HSE06 hybrid DFT run on MgZn3Se4 (P-43m, no. 215), point defect Ni_i, an ordered alloy (remark: a lower state may be missing; a charge may not be stable; this method missed its lab check) finished: highest stable charge state = 2 e
r2SCAN+rVV10 run on one adsorbed Cr atom on an Pd(100) substrate (remark: this method missed its lab check on metal adatoms; the slab's magnetism may be an artefact) finished: atomic adsorption energy with respect to the isolated atom (negative means binding) = -3.505 eV
r2SCAN meta-GGA run on amorphous In-Ga oxide (In:Ga = 3:1), In atom (bonded to 6 O; 3.60 Å from the defect) at an O vacancy holding one H (charge +1; as H on metal; the missing O was bonded to 3 In and 1 Ga; nearest metals In at 2.1 Å, In at 2.1 Å, Ga at 2.4 Å, In at 2.6 Å and In at 3.6 Å) (remark: not checked against measurements; a learned potential made the glass; without the cell's charged background, about 0.2 eV higher per unit of positive charge; with the core hole its sign may differ) finished: In 1s binding energy shift in the initial-state approximation, relative to the In mean in the pristine film = 0.03 eV, change in the atom's initial-state In 1s binding energy on introducing the defect = -0.02 eV
r2SCAN meta-GGA run on amorphous Ga-Zn-O with Ga:Zn = 1:5, Ga atom (neighbours O at 1.82, 1.84, 1.86 and 1.87 Å; nearest metal Zn at 2.87 Å), defect-free, quenched sample 7 (remark: not checked against measurements; a learned potential made the glass) finished: Ga 1s binding energy shift in the initial-state approximation, relative to the Ga mean in the pristine film = 0.16 eV
LAK on r2SCAN geometries run on a-InGaZnO (In:Ga:Zn = 2:3:1), O atom (bonded to 1 In, 1 Ga and 1 Zn; 1.63 Å from the defect) at interstitial H (charge +1; as a hydroxyl; nearest metals Ga at 2.6 Å, Zn at 2.6 Å, In at 2.7 Å, In at 2.7 Å and In at 2.7 Å) (remark: such values missed their lab check; a learned potential made the glass; the structure isn't a minimum in HSE06; includes a lasting rearrangement of the glass) finished: ¹⁷O quadrupole coupling constant (C_Q) = -4.21 MHz
HSE06//r2SCAN+rVV10 run on bare SrO-terminated tetragonal SrTiO3(001) after adsorption of 9.9 HF per nm², 1.21 nm² cell (remark: a rebuilt layer, which a real surface needn't reach) finished: E_vac(modified) − E_vac(unmodified), each relative to the potential deep in the slab = 2.58 eV
r2SCAN+rVV10 run on originally adsorbate-free NiSi(010) (space group setting Pnma, shortest cell edge b) after an uptake of 0.9 N atoms/nm², 1.13 nm² cell (remark: a rebuilt layer, which a real surface needn't reach; the starting surface has a lower form) finished: mean q_Bader(N) for added N bonded to 2 Ni and 2 Si = -2.01 e, average N–Ni bond distance of added N atoms bonded to 2 Ni and 2 Si = 2.113 angstrom, mean N-Si bond length for added N bonded to 2 Ni and 2 Si = 1.738 angstrom
r2SCAN meta-GGA run on Ta (Im-3m, no. 229), v_Ta-Ag_Ta, in the lowest form on its migration path (remark: the same calculation in PBEsol missed its lab check) finished: defect relaxation volume = -9.3 Å3
RPBE run on MgF2 (P42/mnm, no. 136), rutile-type structure, in shear on (001) along [010], other stresses relaxed finished: Cauchy shear stress at 21% shear strain = 9.55 GPa, Cauchy shear stress at 24.5% shear strain = 10.8 GPa, Cauchy shear stress at 28% shear strain = 11.8 GPa, Cauchy shear stress at 29.8% shear strain = 11.9 GPa, Cauchy shear stress at 31.5% shear strain = 11.8 GPa, Cauchy shear stress at 35% shear strain = 10.5 GPa
binary-encounter-Bethe (BEB) theory on G0W0 levels//ωB97X-D3(BJ) run on gaseous SnCl3I, name: trichloroiodotin (remark: not checked against measurements) finished: k_iz (Maxwellian, T_e = 2 eV) = 4.2e-16 m³/s, k_iz (Maxwellian, T_e = 3 eV) = 3.9e-15 m³/s, k_iz (Maxwellian, T_e = 5 eV) = 2.7e-14 m³/s, k_iz (Maxwellian, T_e = 10 eV) = 1.4e-13 m³/s
PBE0-D3(BJ) on r2SCAN+rVV10 geometries run on phosphosilicate glass (P/Si molar ratio 0.125, simulated as Si32P4O74), reaction Si-O + CH3OH → Si-OCH3 + H-O of one molecule with one Si-O bond, at one 1.63 Å bond picked for a low transition state and for a low product, with the attacked Si bonded to 4 O, and the leaving O to 2 Si at an angle of 126° to the bond (remark: the glass is a bond-switching model) finished: calculated supercell bandgap at the Γ point prior to insertion of the molecule = 7.93 eV, calculated Γ-point band gap of the supercell in the pre-reaction complex = 6.71 eV, calculated zone-center band gap of the transition-state supercell = 7.72 eV, calculated Γ–Γ gap of the periodic cell in the product configuration = 7.95 eV
r2SCAN meta-GGA run on extra tin atom in H-free silicon oxycarbide glass containing 9% C, charge 0, mean over cells (remark: the glass is a bond-switching model) finished: Bader charge of Sn at the transition state of migration = 0.63 e, total magnetisation at the diffusion saddle point = 0.0 μB, nearest-neighbor distance of Sn at the transition state of migration = 2.33 angstrom, host strain energy at the saddle point of the hop = 2.27 eV
HSE06 hybrid DFT run on O interstitial near the amorphous Al2O3/amorphous InGaZnO4 interface, 1.5 Å into the amorphous InGaZnO4 from interface 2, bonded to 1 Al + 1 O at charge 0, bonded to 1 Al + 2 In at charge -2 (remark: one site in one model; shallow levels aren't counted; includes a wider rearrangement of the stack) finished: most stable defect charge state with the Fermi energy at the amorphous InGaZnO4 valence-band edge = 0.00 e, stable charge q with the Fermi energy at the amorphous InGaZnO4 conduction-band edge = -2 e
r2SCAN meta-GGA run on wurtzite ZnO alloyed with Co at 4.17% of the cation sites, stress-free, one quasi-random Zn46Co2O48 cell (remark: the same calculation in HSE06 missed its lab check; a structure has almost no gap, so the k-mesh may be too coarse) finished: calculated band gap (counting any defect levels) = 0.1 eV
PBEsol ΔSCF on r2SCAN geometries run on cubic Y2O3, Si_Y-N_O, charge 0, on the Y site with 6 O at 2.25 to 2.33 Å, atom: Si with 3 O at 1.72 to 1.73 Å and 1 N at 1.74 Å, part of the defect (remark: such values missed their lab check; the frozen core may make Si's shifts 10 to 20% too large) finished: Si 2p core-level binding energy shift relative to substitutional Si on the Y site in charge state +1 = -0.90 eV
PW6B95-D3(BJ)//ωB97X-D3(BJ) run on gas-phase ligand exchange AlH(CH3CH(CH3)O)(CH3) + AlH3 → AlH2(CH3CH(CH3)O) + AlH2(CH3) (remark: not checked against measurements) finished: H(products) − H(reactants) at 298 K = 2.6 kJ mol⁻¹